- barium hafnium arsenide (BaHfAs₂) (No. 166): DFT-PBEsol formation energy -1.08 eV/atom
- iridium monoboride (No. 194): RPA@r²SCAN formation energy -0.15 eV/atom
- vanadium cobalt silicide (VCoSi) (No. 216): DFT-r2SCAN formation energy -0.54 eV/atom
- Ca₃ZnAl₃Sn₂ intermetallic (No. 189): r²SCAN+D3(BJ) (remark: doubtful: it includes the strain energy of another functional's geometry) formation energy -0.47 eV/atom
- YZrAg₂ intermetallic (No. 38): AM05 (remark: doubtful: it includes the strain energy of another functional's geometry) formation energy -0.08 eV/atom
- RbAlBr3Cl3 (P1): DFT-r2SCAN formation energy -1.43 eV/atom
- cesium nickel fluoride (Cs₂NiF₅) (No. 123): DFT-HSE06 formation energy -2.53 eV/atom
- SbTaO4 (I41/a): DFT-r2SCAN formation energy -2.21 eV/atom
- Cd3 Mg2 Se3 Te3 Zn1 (No. 8): rMS-RPBEl formation energy -0.68 eV/atom
- F1 I2 K1 Sn1 (No. 11): DFT (LDA) formation energy -1.73 eV/atom
- In2 N1 P1 (No. 26): MACE-MPA-0 (machine-learned potential) formation energy -0.02 eV/atom
- gold iridium selenide (AuIrSe₂) (No. 166): PET-OMat-S (machine-learned potential) formation energy -0.21 eV/atom